compound	symmetry	system	functional	remark	result
LiO2Cl	P42/ncm	isolated sheet, 2 layers thick	r2SCAN+D3(BJ)	-	m_h* (harmonic average over directions) 3.218 m_e
Bi2Sb4SeTe8	Cm	-	r2SCAN+D3(BJ)	-	m_h* (harmonic average over directions) 0.166 m_e
ZrTi2Sn2S10	C2/m	isolated sheet, 1L	SOGGA	-	m_h* (harmonic average over directions) 0.341 m_e
Sr2Ag4TeS3	Amm2	-	BEEF-vdW	-	m_h* (harmonic average over directions) 0.804 m_e
WMoSSe3	P2/m	isolated sheet, 2 layers thick	optB88-vdW	-	m_h* (harmonic average over directions) 1.585 m_e
TeSeO4	Ima2	-	PBEsol	-	m_h* (harmonic average over directions) 1.291 m_e
Sr6Te4SSe	C2/m	-	PBEsol	-	m_h* (harmonic average over directions) 0.367 m_e; mixing energy relative to Sr6S5Se and Sr6Te5Se in the C2/m structure 22.09 meV per atom
Na2TlPS4	I-42m	-	SOGGA	doubtful	m_h* (harmonic average over directions) 0.761 m_e
At2Br	C2	isolated sheet, 4 layers thick	LDA	-	m_h* (harmonic average over directions) 0.767 m_e
CdAt2	R-3m	isolated sheet, 4 layers thick	r2SCAN+D3(BJ)	-	m_h* (harmonic average over directions) 0.603 m_e
Cs2CdGeO4	I-4	-	r2SCAN	doubtful	m_h* (harmonic average over directions) 3.464 m_e
KBa2BiO5	Immm	-	r2SCAN	doubtful	m_h* (harmonic average over directions) 1.856 m_e